Computed values

Calculations on cubic sodium antimonide with AFQMC on the volume (against r2SCAN+rVV10) yield an AFQMC volume correction of 0.5 %. With DFT-PBE, we obtain for Ba2OTe2 (Immm) a density of 5.38 g/cc, an energy relative to competing phases of 305 meV per atom, an E_coh of 3.89 eV atom⁻¹ and a total DOS at the Fermi energy of 0.49 per eV per atom. Calculations on Ag3BiCl6 (R-3) with a fit to the RPA's screening (on r2SCAN's bands) yield an inverse screening radius of 1.25 Å⁻¹. With DFT-PBE, we obtain for PdNb2S5 (C2/m) a net magnetization of 0.0 Bohr magnetons per atom. With r2SCAN+U, we obtain for Fe3O4 (ferroferric oxide) (I41/amd) a ferromagnetic stabilization energy relative to the lowest competing magnetic order of -102.4 meV per magnetic atom. With DFT-r2SCAN, we obtain for ZnAlPSe (Pmn21) a volume of 22 Å³/atom. With DFT-PBE, we obtain for Ni8As (I4/mmm) a volume of 11 Å³/atom. Calculations on CsH3F4 (R3c) with DFT-r2SCAN yield a volume of 15 Å³/atom. Calculations on LuFe2P2 (I4/mmm) with DFT-PBE yield a net magnetization of 0.0 Bohr magnetons per atom. With DFT-PBEsol, we obtain for UAsN (P4/nmm) a net magnetization of 0.5 Bohr magnetons per atom. Calculations on CrSe (chromium(II) selenide) (P4/nmm) with DFT-PBEsol yield an enthalpy of formation of -0.3 eV atom⁻¹. With r2SCAN+U, we obtain for K2MnCl6 (potassium hexachloromanganate(IV)) (Fm-3m) a density of 2.51 g/cc and an energy relative to competing phases of -31 meV per atom. Measurements on it find a density of 2.56 g/cm³ (K2PtCl6 type, powder, X-ray density). With r2SCAN+U, we obtain for MnTcF6 (R-3) a volume of 14 Å³/atom. With DFT-r2SCAN, we obtain for Li2Pd3O7 (C2/m) a volume of 11 Å³/atom. With r2SCAN+U, we obtain for NiMn(TeO3)2 (P21/c) an enthalpy of formation of -1.4 eV atom⁻¹. With DFT-r2SCAN, we obtain for Sc2CrFeSi2 (P21/m) (no spin) a density of 4.64 g/cc, an E_coh of 4.69 eV atom⁻¹ and a total DOS at the Fermi energy of 0.714 per eV per atom. With r2SCAN+U+rVV10, we obtain for CuFeCl6 (P-1) a volume of 22 Å³/atom. With DFT-r2SCAN, we obtain for KCuFe2O4 (Pc) a largest atomic magnetic moment of 3.49 Bohr magnetons, a saturation magnetization of 0.00 T and a ferromagnetic stabilization energy relative to the lowest competing magnetic order of -366 meV per magnetic atom. With LDA against the same mixture, we obtain for SmBi3 (Pm-3m) (compare: mixture) a ΔE_LDA vs. competing-phase mixture of 37 meV per atom. With DFT-r2SCAN, we obtain for KAg(CO3)F (Ima2) a volume of 14 Å³/atom. With DFT-r2SCAN, we obtain for CuMgGaO4 (Imma) an enthalpy of formation of -1.8 eV atom⁻¹. Calculations on CuIrS4 (P21/c) with DFT-r2SCAN yield a density of 6.75 g/cc, an E_coh of 4.14 eV atom⁻¹ and a total DOS at the Fermi energy of 0.199 per eV per atom. With DFT-r2SCAN, we obtain for Mn4Fe11Ga5 (P4/mmm) a density of 7.86 g/cc, an energy relative to competing phases of 21 meV per atom, an E_coh of 4.03 eV atom⁻¹ and a total DOS at the Fermi energy of 0.53 per eV per atom. With PBEsol+U+V, we obtain for La2ZnNiO5 (Ima2) (element: Ni) a mean linear-response U of 8.06 eV, a mean extended Hubbard parameter V for metal–ligand pairs (linear response) of 0.75 eV and a d-state share of the valence band edge calculated with PBEsol+U+V of 15 %.